First-principles data

SiBr$_3$N(CH$_3$)$_2$(a) → SiBr$_2$N(CH$_3$)$_2$(a) + Br(a) on the Si-terminated (111) face of TiSi$_2$, Strukturbericht C54 by rev-vdW-DF2 -> d$_{TS}$(Si-Br), breaking bond 2.58 Å, magnitude of the TS imaginary frequency with the slab atoms held fixed 53 cm^-1, net charge on the adsorbate at the saddle point (Bader partitioning) -0.31 e, change in forward activation energy on including zero-point energy -0.06 eV